Calculated properties

compound & symmetry & method & result \\
\hline
Lu2Cu(SO4)2(TeO3)2 & P-1, no. 2 & r2SCAN shifted to the HSE06 gap & refractive index n for 589 nm light polarised at 29° to the c axis 1.70; refractive index for 589 nm light polarised at an angle of 50° to the a-axis 1.78; refractive index for 589 nm light polarised at an angle of 40° to the a-axis 1.80 \\
Ca2AlRhO6 & C2/m, no. 12 & r²SCAN & formation energy -2.42 eV per atom \\